## tetragonal ZnCu2O4 [I41/a]
DFT (r2SCAN) results
bulk modulus B: 165 GPa

## monoclinic CuCaBa2Sb2F14 [C2/c], 121Sb Mössbauer effect
DFT (r2SCAN) results
antimony isomer shift referenced to InSb: -8.83 mm/s
quadrupole coupling eQV_zz at the Sb site: 8.55 mm/s
electric field gradient (EFG) V_zz at antimony nuclei: -19.5 ×10²¹ V/m²
Sb-site field-gradient asymmetry parameter: 0.21

## Ag2CO3 [C2/c]
r2SCAN+rVV10 results
electron DOS mass m_de: 0.72 mₑ
effective density of states in the conduction band at 300 K: 1.5e+19 cm⁻³
ΔE to next CB: 2.21 eV
effective hole mass: 1.3 mₑ
m_h* (DOS): 4.4 mₑ
hole effective density of states (Nv) at 300 K: 2.3e+20 cm⁻³

## tetragonal Ce2SrPN5 [I4/mcm]
DFT (r2SCAN) results
G: 86.7 GPa
elastic modulus (E): 220 GPa
Poisson ratio: 0.27
ρ_calc: 6.47 g/cm^3
B: 157 GPa
universal anisotropic index: 0.26